{"formula": "V_O in a-InGaZnO4 (cooling rate 3 K/ps)", "case": "168-atom sample no. 3", "xc": "r²SCAN + transition-state theory", "remark": "a learned potential made the glass; not checked against measurements", "log₁₀ Dq (cm² s⁻¹), q = +2, at 100 °C": -17.7, "log₁₀ Dq (cm² s⁻¹), q = +2, at 200 °C": -14.3, "log₁₀ Dq (cm² s⁻¹), q = +2, at 300 °C": -12.2, "log₁₀ Dq (cm² s⁻¹), q = +2, at 400 °C": -10.6}